With r2SCAN, we obtain for interfacial Au in the Cu(111)/SiO₂(0001) coincidence interface (crystalline SiO₂, α-quartz structure, O-terminated) (one solute atom per 0.66 nm², matched at 4:1 surface cells, rotated by 0°, SiO2 strained by 2.8% and 2.8%) (remark: this method missed its lab check; an idealized interface, with no sites tried inside the SiO2; the conductor would break within itself first; the bare oxygen-rich face may have a lower form) a ΔW_sep per solute atom (Rice-Wang), solute on the Cu fracture surface, negative for embrittlement of -0.43 eV and a solute-induced change in work of separation, with the solute on the Cu side after fracture of -0.10 J/m^2.

With LAK on r2SCAN geometries, we obtain for an O atom (bonded to 4 In; 2.88 Å from the defect) at an O vacancy holding two H (charge +2; as one H on metal and a hydroxyl; the missing O was bonded to 3 In; nearest metals In at 2.1 Å, In at 2.1 Å, In at 2.2 Å, In at 3.0 Å and In at 3.5 Å) in amorphous In-Ga-Zn oxide (In:Ga:Zn = 4:1:1) (remark: such values missed their lab check; a learned potential made the glass; the structure isn't a minimum in HSE06) a nuclear quadrupole coupling constant C_Q of ¹⁷O of 1.87 MHz.

With TASK, we obtain for defect complex of C_O and H near the interface of amorphous Al₂O₃ on amorphous InGaZnO₄ (2.8 Å into the amorphous InGaZnO4 from interface 1) (remark: one site in one model; a metastable level in HSE06; the glass itself may hold the carrier; the passivant doesn't stay bonded at the defect; includes a wider rearrangement of the stack; an unsure charge correction; its depth differs with its charge; the same calculation in HSE06 missed its lab check) a trap energy ET − EV for the +7/+5 transition, with respect to the a-InGaZnO₄ valence band of 1.89 eV and a trap energy ET − EV for the +5/+4 transition, with respect to the a-InGaZnO₄ valence band of 1.79 eV.

With PBEsol, we obtain for a cluster of 6 Ni atoms on α-cristobalite SiO₂(101) terminated by 2.4 OSi(CH3)3 and 2.4 OH groups per square nanometer (lowest form found, unreacted with the surface) (remark: the same calculation in r2SCAN+rVV10 missed its lab check; may include a change of the surface itself; an atom lies within the surface; includes the cost of raising sunken adatoms to the surface; rests on an intact structure that is metastable against reacting with the surface) a cluster binding energy per atom vs. separated adatoms on the surface (positive = bound) of 0.91 eV and a reaction energy for cluster(N) → cluster(N−1) + isolated adatom, all adsorbed of 1.55 eV.

Calculations on an O atom (bonded to 3 In and 1 Zn at 2.01 to 2.23 Å) in amorphous In-Zn oxide (In:Zn = 1:2) (defect-free, quenched sample 5) with r2SCAN with semicore states (remark: such values missed their lab check; a learned potential made the glass) yield a nuclear quadrupole coupling constant C_Q of ¹⁷O of 2.14 MHz.

With r2SCAN+rVV10, we obtain for initially bare NbN(100), after adsorbing 10.3 H per nm² (0.78 nm² cell) (remark: a rebuilt layer, which a real surface needn't reach) an initial-state mean Bader charge of the surface niobium atoms that go on to bond 1 added H of 1.78 e, a mean net atomic charge (Bader) after modification, surface Nb with 1 added H neighbors of 1.78 e, an average backbond length to N before the modification for surface Nb bound to 1 of the added H (intact backbonds only) of 2.195 Å and an average length of the unbroken Nb–N back bonds after surface modification, for surface Nb atoms with 1 added H attached of 2.206 Å.

Calculations on SiH₄(ads) → SiH₃(ads) + H(ads) on Si-terminated PtSi(011), axes b < a < c, at an F precoverage of 10.1 nm⁻² (1.58 nm² cell) with rev-vdW-DF2 (remark: the layer has a lower arrangement that the search missed; the surface itself rearranges; counts from the reactant's rearranged layer; the top may be too high, as its layer is in a higher form than the reactant's; may include a further rebuilding of the surface; the barrier may be too low, as DFT didn't follow the whole path) yield a stretched Si-H bond length in the TS geometry (bond breaking) of 2.03 Å, an absolute value of the transition-state imaginary frequency, frozen slab of 395 cm⁻¹, a net charge on the adsorbate at the saddle point (Bader partitioning) of 0.39 e and a ZPE(TS) − ZPE(reactant state) of 0.00 eV.

With r2SCAN, we obtain for the H interstitial near the interfaces of a HfO₂/SiO₂/Si(110) gate stack (3.4 Å into the Si from interface 1, the upper (110) face of Si against SiO2, bonded to 2 Si at charge +1, bonded to 1 Si at charge -1, Fermi level at the VBM of Si, against H2 molecules) (remark: one site in one model; not checked against measurements) an E_f (q = +1) of 0.95 eV and an E_f (q = 0) of 1.52 eV.

Calculations on iPrOH adsorbed on fluorinated wurtzite ZnO(10-10), with 11.9 F per nm² (coverage 0.75 per nm², intact) with r2SCAN+rVV10 (remark: the surface is metastable, as it has a lower form; a bond of the surface opens) yield a d_min(O_ads-Zn_surf) of 1.98 Å, a closest H···F hydrogen-bonding contact, adsorbate O-H as donor of 1.71 Å, a largest-magnitude change in C-O bond length on adsorption (signed) of 0.033 Å and a largest-magnitude change in O-H bond length on adsorption (signed) of 0.022 Å.

With PBEsol, we obtain for the band of the symmetric C-H stretch of CH3 bonded to Ga (mixed with the symmetric C-H stretch of CH3 bonded to Si; 2 modes per cell) at the reacting site after the step Ga(CH3)3(g) → Ga(CH3)2* + CH3* (at two bonded surface atoms (bare Si and bare Si)) on otherwise H-passivated (110) surface of Si (1.3 nm² cell) (remark: not checked against measurements; the product may have lower forms; rough, from few k-points) an absolute IR intensity A per cell (E ∥ surface, both directions summed) of 8.4 km/mol.

Calculations on detachment of CH₂CHCH from surface-bound Ir(CH₂CHCH), with both CH₂CHCH and Ir staying adsorbed, on Ir(100) with harmonic transition-state theory on r2SCAN+rVV10//rev-vdW-DF2 (remark: the same calculation in rev-vdW-DF2 missed its lab check on barriers) yield a log10 of the forward rate coefficient in s⁻¹ at 200 °C of 6.7, a log10 of the forward rate coefficient in s⁻¹ at 300 °C of 7.8, a log10 of the forward rate coefficient in s⁻¹ at 400 °C of 8.6 and a log10 kb (s⁻¹ per site, unit coverages) at 300 °C of 6.0.

With optB88-vdW//rev-vdW-DF2, we obtain for the reaction Si3H8* → SiH3SiH2SiH2* + H* on Si-terminated C54-TiSi2(111) precovered with 4.4 CH3CH(CH3)O per nm² (1.36 nm² cell) (remark: not checked against measurements; the surface itself rearranges; the layer rearranges into a lower form than its reference; an adsorbed state may be short-lived; it may split as it lands; the layer rearranges into a higher form than its reference, and a lower one may exist; the layer has a lower arrangement that the search missed; the search may have missed a lower arrangement of the layer) an energy of reaction with all species adsorbed separately of 0.41 eV.

With r2SCAN ΔSCF on r2SCAN+rVV10 geometries, we obtain for a Mo atom (bonded to 4 N, and to 3 Mo of the surface) of intact adsorbed Mo(NMe2)4 on clean Mo(110) surface (coverage 0.89 per nm²) (remark: its lab check passed, but had no case like this; partly dissociated, with a bond stretched by over 18%; less sure for a transition metal in a compound) a binding energy of the Mo 3d5/2 photoemission line (zero at the Fermi level, calibrated using one measured line) of 228.25 eV, a binding energy offset of the molybdenum 3d5/2 photoemission peak from the substrate's own peak of 0.36 eV, a Mo 3d5/2 CLS in the initial-state approximation, relative to the substrate peak of 0.64 eV and a ΔBE_final(Mo 3d5/2) vs. substrate peak of -0.28 eV.

With HSE06 (relaxed in HSE06), we obtain for interstitial O in amorphous In-Ga oxide (In:Ga = 2:1) (at a site where it rests at charge 0 as a peroxide ion, with O bonded to Ga at 1.92 Å, In at 2.18 Å, and O bonded to In at 2.15 Å, In at 2.26 Å) (remark: a learned potential made the glass; not checked against measurements, and a related check on crystals missed; one site in one model) a charge-state transition level (0/-) under the CBM of 0.35 eV, a charge-state transition level (-/2-) under the CBM of 1.29 eV, a charge-state transition level (0/2-) referenced to the VBM of 1.66 eV, a charge-state transition level (0/-) referenced to the VBM of 2.13 eV and a charge-state transition level (-/2-) referenced to the VBM of 1.19 eV.

Calculations on the etch reaction InF3(s) + 2 Hdmae(g) → InF(dmae)2(g) + 2 HF(g) (dmae = 2-dimethylaminoethoxide) of InF₃ (bulk) [R-3c] with ωB97M-V//r2SCAN+rVV10 (remark: only r2SCAN+rVV10 has a lab check's verdict) yield an overall reaction energy per atom removed of 2.16 eV.

With r2SCAN, we obtain for GeTe [R3m] (polar rhombohedral structure, in compression along [2-1-10], other stresses relaxed) (remark: past the first instability in r2SCAN) an effective elastic modulus of the slowest sound wave at a compressive strain of 14% of 4.2 GPa, an effective elastic modulus of the slowest sound wave at a compressive strain of 16% of -0.2 GPa, an effective elastic modulus of the slowest sound wave at a compressive strain of 18% of -6.0 GPa and an effective elastic modulus of the slowest sound wave at a compressive strain of 19% of -14.9 GPa.

Calculations on (001)-oriented polar orthorhombic Hf₀.₅Zr₀.₅O₂ (space group Pca2_1) between short-circuited (110)-oriented molybdenum electrodes (8 cation planes thick, ordered alloy, bcc Mo strained to fit the film, abrupt single-domain model, polarization counted from cubic fluorite, with Ti in place of the metal of the electrode's first plane at its top interface, at the bottom electrode) with LDA on r2SCAN+rVV10 geometries (remark: the same calculation in r2SCAN+rVV10 missed its lab check; a band edge is near the Fermi level in r2SCAN+rVV10, so carriers may spill into the film; electrons in the film probably pin an interface's barrier; includes any change in the interface's bonding) yield an n-type Schottky barrier for P away from the electrode relative to P toward it of -0.17 eV.

With rev-vdW-DF2//r2SCAN+rVV10, we obtain for SiH₂Cl₂-adsorbed fluorinated α-Al₂O₃(11̄02) slab with 8.2 terminal and 8.2 bridging F per nm² (coverage 0.82 per nm², intact) (remark: not checked against measurements; the surface is metastable, as it has a lower form) an adsorption energy E_ads (negative = exothermic) of -0.25 eV.

With PBEsol, we obtain for Ru solute at the fcc Rh Σ3 (111)[11̄0] STGB (coherent twin) (1.33 solute atoms per nm²) (remark: the same calculation in r2SCAN missed its lab check; the solute's site lies off the boundary plane) a ΔE_seg of the lowest-energy segregation site vs. the most stable bulk Rh site (negative = favourable) of -0.02 eV.

Calculations on BeO:Mg (8.33 cat%), layered hexagonal structure with the layers fixed flat (stress-free, one quasi-random Be44Mg4O48 cell) with LDA (remark: not checked against measurements) yield a cell length a of 2.749 Å and a cell length c of 4.620 Å.

With rev-vdW-DF2 on r2SCAN+rVV10 geometries, we obtain for the reaction B-O + H2S → B-SH + H-O of one molecule with one B-O bond in B/P co-doped amorphous silica (3 B and 2 P per 14 Si, Si₂₈B₆P₄O₇₅ supercell) (at one 1.37 Å bond picked for a low transition state, with the attacked B bonded to 3 O, and the leaving O to 1 B and 1 Si at an angle of 127° to the bond) (remark: the same calculation in r2SCAN+rVV10 missed its lab check on reaction energies; the glass is a bond-switching model) an overall reaction energy from the free gas molecule and guest-free glass to the product (negative if downhill) of 0.46 eV.

With r2SCAN, we obtain for an yttrium–hydrogen defect pair (Y_Hf–Hᵢ) in monoclinic HfO₂ (net spin 0 μB at charge 0 and 1 μB at charge -1) (remark: one charge is never the lowest (negative U); one charge would lose its carrier to a band; the host also self-traps holes; such values missed their lab check) an emission linewidth at 0 K for hole capture by the -1 charge state of 0.52 eV.

Calculations on the reaction SiH2I2* → SiH2I* + I* on Si-terminated IrSi(011) (axes b < a < c) precovered with 4.4 PF3 per nm² (1.57 nm² cell) with harmonic transition-state theory on rev-vdW-DF2 (remark: this method missed its lab check on clean surfaces' barriers) yield a log10 of the forward rate coefficient in s⁻¹ at 200 °C of -1.5, a log10 of the forward rate coefficient in s⁻¹ at 300 °C of 0.7, a log10 of the forward rate coefficient in s⁻¹ at 400 °C of 2.3 and a log10(reaction probability per collision from the gas) at 300 °C, site blocking by the layer ignored of -13.4.

With RPBE ΔSCF on r2SCAN+rVV10 geometries, we obtain for an O atom (bonded to Mo, and to Ti of the surface) of intact adsorbed MoOCl4 on bare TiN(100) surface (coverage 0.86 per nm²) (remark: its lab check passed, but had no case like this; partly dissociated, with a bond stretched by over 18%; may be in another magnetic state) a binding energy of the O 1s photoemission line (zero at the Fermi level, calibrated using one measured line) of 529.30 eV.